{"formula": "tetragonal ordered Sc0.5Al0.5YN2", "sg": "P-42m, tetragonal", "case": "Va_Sc⁰ center, 32-atom host supercell", "xc": "DFT-PBEsol", "mean outward displacement of first-shell atoms from the defect site [Å]": 0.359, "largest displacement of a host atom [Å]": 0.387}
{"formula": "hexagonal Cu5Sr", "sg": "P6/mmm, hexagonal", "case": "Va_Sr⁰ center, biaxially strained by +3% in the (0001) plane, cell of 36 atoms", "xc": "DFT-PBE", "mean outward displacement of first-shell atoms from the defect site [Å]": -0.016, "largest displacement of a host atom [Å]": 0.285}
{"formula": "Rh3Pb2Se2", "sg": "R-3m", "case": "neutral Se vacancy, 28-atom cell", "xc": "DFT-PBEsol", "mean outward displacement of first-shell atoms from the defect site [Å]": -0.060, "largest displacement of a host atom [Å]": 0.162}
{"formula": "monoclinic ordered Sc0.8In0.2N", "sg": "C2/m, monoclinic", "case": "Va_N⁰ center (next to 1 In and 5 Sc), 30-atom host supercell", "xc": "DFT-PBEsol", "mean outward displacement of first-shell atoms from the defect site [Å]": 0.056, "largest displacement of a host atom [Å]": 0.188}
{"formula": "orthorhombic GaLi2", "sg": "Cmcm, orthorhombic", "case": "Va_Li⁰ center (8-fold site), 36-atom host supercell", "xc": "DFT-r2SCAN", "mean outward displacement of first-shell atoms from the defect site [Å]": -0.274, "largest displacement of a host atom [Å]": 0.681}
{"formula": "pyrochlore cadmium pyrotantalate", "case": "Va_O⁰ center (4-fold site), 44-atom host supercell", "xc": "DFT-PBEsol", "mean outward displacement of first-shell atoms from the defect site [Å]": -0.011, "largest displacement of a host atom [Å]": 0.022}
{"formula": "hexagonal cadmium monosulfide", "case": "Va_S⁰ center, 36-atom host supercell", "xc": "DFT-PBEsol", "mean outward displacement of first-shell atoms from the defect site [Å]": -0.404, "largest displacement of a host atom [Å]": 0.633}
{"formula": "hexagonal GaTi2As3", "sg": "P-6m2, hexagonal", "case": "Va_As⁰ center (6-fold site), 24-atom host supercell", "xc": "DFT-PBE", "mean outward displacement of first-shell atoms from the defect site [Å]": 0.078, "largest displacement of a host atom [Å]": 0.105}
{"formula": "tetragonal ordered Si0.5Ge2.5N4", "sg": "I-4, tetragonal", "case": "Si_Ge⁰ center (site 1 of 2), 28-atom host supercell", "xc": "DFT-PBEsol", "mean outward displacement of first-shell atoms from the defect site [Å]": -0.095, "largest displacement of a host atom [Å]": 0.102}
{"formula": "hexagonal PtBaSb", "sg": "P-6m2, hexagonal", "case": "Va_Sb⁰ center, 24-atom host supercell", "xc": "DFT-PBEsol", "mean outward displacement of first-shell atoms from the defect site [Å]": 0.161, "largest displacement of a host atom [Å]": 0.161}
{"formula": "SiO2", "sg": "C2", "case": "neutral Si vacancy (site 1 of 2), 36-atom cell", "xc": "DFT-PBEsol", "mean outward displacement of first-shell atoms from the defect site [Å]": -0.162, "largest displacement of a host atom [Å]": 0.942}
{"formula": "trigonal ordered In0.75Ga0.25Te0.5Se0.5", "sg": "P3m1, trigonal", "case": "Va_Te⁰ center (site 1 of 2), 32-atom host supercell", "xc": "PBE+D3(BJ)", "mean outward displacement of first-shell atoms from the defect site [Å]": -0.359, "largest displacement of a host atom [Å]": 0.385}